First-principles data

In experiments on Cu3Se2 (P-421m), the formation enthalpy is -96.8 kJ/mol, or -0.20065 eV/atom (298 K). When copper selenide (Cu3Se2) (space group P4mm, #99) is calculated with PET-OMat-S (machine-learned potential), the formation energy per atom is -0.09 eV atom⁻¹.
When copper gallium oxide (CuGaO2) (space group P3m1, #156) is calculated with MACE-MPA-0 (machine-learned potential), the formation energy per atom is -1.16 eV atom⁻¹.
When GeNi4Si3 (space group Pm, #6) is calculated with SevenNet-l3i5 (machine-learned potential), the formation energy per atom is -0.46 eV atom⁻¹.
We ran DFT-LDA on AsMo2OP (space group P2/m, #10) (1 + 1 superlattice) and found that its formation energy per atom is -0.63 eV atom⁻¹.